DFT results

Compound	Space group	Theory	Lowest optical-branch frequency at the BZ center (negative for an imaginary mode) [cm-1]
Pb3Zn5S6Te2	P3m1	PBEsol	-25.57
tetragonal ordered Mg3Sn0.5Si0.5O	#123	SevenNet-l3i5 (machine-learned potential)	86.88
monoclinic Co3Ni8	#12	SevenNet-l3i5 (machine-learned potential)	111.6
monoclinic ordered Ge0.75Si0.25	#11	GFN1-xTB (tight binding)	45.55
rhombohedral Zr2Ru3Ni	#166	SevenNet-l3i5 (machine-learned potential)	32.48
monoclinic Ge2Bi2S5	#8	MACE-MPA-0 (machine-learned potential)	-109.6
monoclinic Ba2Pd2TeSeO12	#5	MACE-MPA-0 (machine-learned potential)	49.08
tetragonal Au5PbGe	#123	LDA	41.80
rhombohedral W2GaC	#166	HSE06	60.71
tetragonal Pt4Co4Ge	#139	SevenNet-0 (machine-learned potential)	55.41
TiTaNiGe5	P4/mmm	PBEsol	-101.0
monoclinic Y2Mg3Si2	#12	PBEsol	125.6